* Ba6Mg2In in Fmmm, neutral Ba vacancy (next to 9 Ba, 2 In and 2 Mg), 27-atom cell: HSE06 N(E) within ~0.4 eV of EF 0.934 states/eV per atom
* RbKMn2Cl6 in Cmmm: WC calculated band-gap energy 1.0 eV
* rhombohedral Al7 Ca1 Cu2 Y2 in R3̄m, substitutional gallium impurity at the aluminum site (GaAl) (6-fold site), substituted fraction x = 1/28: r2SCAN+rVV10 substitution energy -0.1 eV
* TiFe2Si in Fm-3m, (110) surface, 6.0 Å film: LDA (remark: doubtful) vacuum work function 4.8 eV
* trigonal Ag2 Ca1 Se2 in P3̄m1, (112̄0) face, 8.6 Å thick layer: r2SCAN+D4 valence band maximum below the vacuum level 4.9 eV
* monoclinic Ge1 O14 Si3 Y4 in P2₁: HSE06 density 4.491 g cm⁻³, mean NN distance 1.755 Å, lattice parameter along the a axis 6.657 Å, b-axis length 6.710 Å, c 12.19 Å, ∠(a, c) of the conventional cell 90.09 °
* monoclinic F2 Fe1 in C2/m, (110) face, 6.5 Å thick layer: WC (remark: not the ground state) valence band maximum below the vacuum level 4.5 eV
* AgCu2I4 in P-42m, neutral I interstitial, 28-atom cell: r2SCAN maximum host-atom displacement 1.890 Å
* tetragonal Ca1 Co1 Ge2 Ni1 in I4̄m2: PET-OMat-S (machine-learned potential) Voigt–Reuss–Hill shear modulus 38.04 GPa, E_VRH 99.49 GPa, second-order elastic constant C11 137.9 GPa, second-order elastic constant C12 35.80 GPa, second-order elastic constant C13 76.15 GPa, second-order elastic constant C33 134.6 GPa
* orthorhombic Hf2 Zn3 in Cmcm, (001) face, 8.4 Å thick layer: HSE06 vacuum work function 4.3 eV
* orthorhombic Ga1 Si3 Sr4 in Pmm2, substitutional arsenic impurity at the silicon site (AsSi) (site 1 of 3), substituted fraction x = 1/12: PBEsol substitution energy -0.7 eV
* In2AlSb3 in Pmmn, (100) surface, 10.0 Å film: PBEsol N(E) within ~0.2 eV of EF 0.360 states/eV per atom
* Pt3Ni4 in R-3m, Ir substituting for Pt (next to 3 Ni and 9 Pt), 16.7% Ir: PBEsol+DMFT largest screened d-shell local moment in the paramagnetic phase 0.452 μ_B, highest instantaneous on-site magnetic moment of the d electrons 1.058 μ_B
* tetragonal N1 Zr2 in I4₁/amd: vdW-DF (remark: doubtful: it includes the strain energy of another functional's geometry) ΔHf -1.3 eV atom⁻¹
* trigonal Ca1 Ga2 Pt2 Sc1 in P3̄m1, neutral scandium on the platinum site (ScPt), 36-atom supercell, elemental reference states: PET-OMAD-S (machine-learned potential) defect formation enthalpy ΔHf 2.2 eV
* orthorhombic Cd2 O4 Sn1 in Pbam, neutral tin vacancy (VSn), 28-atom simulation cell: r2SCAN mean outward displacement of first-shell atoms from the defect site 0.226 Å, maximum host-atom displacement 0.245 Å
* rhombohedral Ba2 I1 P1 in R3̄m, (112̄0) face, 11.7 Å thick layer: r2SCAN valence band maximum below the vacuum level 3.1 eV
* tetragonal Cu1 Na5 O2 Te1 in P4/mmm, neutral copper self-interstitial (Cuᵢ), 36-atom supercell, elemental reference states: mBEEF (remark: doubtful: it includes the strain energy of another functional's geometry) defect formation enthalpy ΔHf 2.2 eV
* hexagonal Pt1 Si1 Zr1 in P6̄2m, (101̄0) face, 20.8 Å thick layer: r2SCAN mean NN distance 2.560 Å, slab thickness between the outermost nuclei 19.42 Å, shortest interatomic distance 2.358 Å
* trigonal Pt3 Sn1 Te8 in P3̄m1: SG4 N(E) within ~0.4 eV of EF 0.336 states/eV per atom, mixing enthalpy with respect to P3̄m1 PtTe₂ and P3̄m1 SnTe₂ -2.069 meV atom⁻¹
* AlB2-type YbB₂: MS-PBEl N(E) within ~0.4 eV of EF 0.300 states/eV per atom
* monoclinic Bi1 Ca1 Cl1 S2 in C2/m, (100) face, 6.6 Å thick layer: r2SCAN EA 3.9 eV
* LaPd4Ag2 in I4/mmm, Au substituting for Ag, 1 in 8: r2SCAN lattice parameter along the a axis 6.843 Å, c 5.453 Å, ⟨d⟩ from the doped site to its 10 NNs 2.802 Å, relative change in mean atomic volume 0.022 %
* TiW2NbO8 in Cmmm: PBEsol N(E) within ~0.4 eV of EF 0.410 states/eV per atom, Voigt–Reuss–Hill shear modulus 114.5 GPa, E_VRH 301.4 GPa, isotropic Poisson ratio (VRH) 0.316, aggregate compressional wave velocity VP 7.303 km/s, S-wave velocity of the polycrystalline material 3.789 km/s